Calculated properties

| Crystal | Case | Functional | Remark | Optical (vertical) transition level ε_opt(+5→+4) with respect to the valence band maximum of amorphous InGaZnO4 [eV] | Relaxation energy after the vertical transition from charge +5 to +4 [eV] | ΔQ (+5/+4) [amu^½ Å] |
|---|---|---|---|---|---|---|
| N-on-O substitutional defect near the amorphous Al2O3/amorphous InGaZnO4 heterointerface | 1.4 Å from interface 2 in a-Al2O3, coordinated by 3 Al | HSE | one site in one model; includes a wider rearrangement of the stack; not converged with the cell's size; an unsure charge correction; this method missed its lab check; includes rebonding | 3.02 | 1.68 | 5.0 |